DFT results

Task: estimate the DFT-PBEsol result for Co₅V₄Mg (#123).
Answer: spin polarisation near the Fermi level 47.30 %, E_MCA (positive: easy axis, negative: easy plane) -0.001 meV per atom, MCA energy density (+ easy axis, − easy plane) -0.012 MJ/m³ and atomic orbital magnetic moment (most magnetic element) 0.028 Bohr magnetons

Q: What does DFT (r2SCAN) give for Cu₂Au₂O₃ (#141)?
A: The spin polarisation near the Fermi level is 1.38 %.

Q: What does hybrid DFT (HSE06) give for Fe₆MnGe (#187) (+1.2% uniaxial strain along [11-20])?
A: The spin polarisation near the Fermi level is -32.55 % and the largest on-site spin moment is 3.777 Bohr magnetons.

Task: estimate the DFT (r2SCAN) result for Au₈Fe₃ (#12) (spins ferromagnetic).
Answer: spin polarisation near the Fermi level -50.43 % and largest on-site spin moment 3.422 Bohr magnetons

Task: estimate the BLYP result for AgNi₃ (#221).
Answer: spin polarisation near the Fermi level -75.87 % and largest on-site spin moment 0.570 Bohr magnetons

Q: What does DFT-PBEsol give for Mn3Co5Ni2 (P3m1)?
A: The spin polarisation near the Fermi level is -7.70 %.

Task: estimate the DFT-PBEsol result for L21 GaNi₂Fe (spins up-up-down-down) (remark: doubtful: the run may have ended in a false, metastable or unconverged electronic or spin state).
Answer: spin polarisation near the Fermi level -10.41 %

Q: What does DFT-PBEsol give for FeCo4In5 (P4/mmm) (remark: doubtful)?
A: The spin polarisation near the Fermi level is -12.38 %.

Task: estimate the LDA (VWN) result for NiCo5Ge3 (P63/mcm) (remark: doubtful: the smearing may have much effect on the result).
Answer: spin polarisation near the Fermi level -8.06 % and largest on-site spin moment 0.224 Bohr magnetons

Q: What does DFT (r2SCAN) give for WFeCo4Al2 (R-3m)?
A: The spin polarisation near the Fermi level is 98.54 % and the largest on-site spin moment is 3.051 Bohr magnetons.

Task: estimate the DFT (r2SCAN) result for BaNiO3 (Pm-3m).
Answer: spin polarisation near the Fermi level -68.81 % and largest on-site spin moment 1.054 Bohr magnetons

Q: What does MGGAC give for PrNi5 (P6/mmm) (+2.4% biaxial strain in the (0001) plane) (remark: doubtful)?
A: The spin polarisation near the Fermi level is -43.28 % and the largest on-site spin moment is 1.851 Bohr magnetons.

Q: What does DFT (r2SCAN) give for Cu₃Ag₂Ru (#156) (remark: doubtful)?
A: The spin polarisation near the Fermi level is -9.25 %.

Task: estimate the DFT-PBEsol result for Co₃Mn (#194) (remark: doubtful).
Answer: spin polarisation near the Fermi level 44.70 %

Task: estimate the DFT (r2SCAN) result for Mn2Fe3Ni2 (I4mm) (-1% biaxial strain in the (110) plane) (remark: doubtful).
Answer: spin polarisation near the Fermi level -11.25 % and largest on-site spin moment 2.996 Bohr magnetons

Q: What does DFT-PBEsol give for Ag₄NiPt₅ (#123) (on the lattice of Pt5NiZn4) (remark: doubtful)?
A: The spin polarisation near the Fermi level is -12.62 %.